First-principles data

r²SCAN+rVV10 predicts that the reaction aniline → C6H6N* + H* (by C-H scission) on clean (111) surface of copper (slab cell with a surface area of 0.88 nm²) has a d_TS(C–H) of the bond cleaved in the reaction of 1.69 Å and a lower bound on the imaginary frequency of the transition state of 960 cm^-1.
r²SCAN+rVV10 predicts that the reaction EtSH → C2H5S* + H* (by C-H scission; EtSH = ethanethiol) on bare W(110) (1.13 nm² cell) has a d_TS(C–H) of the bond cleaved in the reaction of 1.49 Å and a lower bound on the imaginary frequency of the transition state of 1111 cm^-1.
r²SCAN+rVV10 gives the reaction SiMe3(NHSiMe3) → C6H18NSi2* + H* (by C-H scission; SiMe3(NHSiMe3) = hexamethyldisilazane) on clean (110) surface of molybdenum (slab cell with a surface area of 1.12 nm²) a d_TS(C–H) of the bond cleaved in the reaction of 1.44 Å and a lower bound on the imaginary frequency of the transition state of 1024 cm^-1.
r²SCAN+rVV10 predicts that the reaction SiMe3(OMe) → C4H11OSi* + H* (by C-H scission; SiMe3(OMe) = methoxytrimethylsilane) on clean (0001) surface of ruthenium (slab cell with a surface area of 1.01 nm²) has a d_TS(C–H) of the bond cleaved in the reaction of 1.46 Å, a lower bound on the imaginary frequency of the transition state of 899 cm^-1 and a zero-point correction to the TS energy referenced to the separated reactants of -0.16 eV.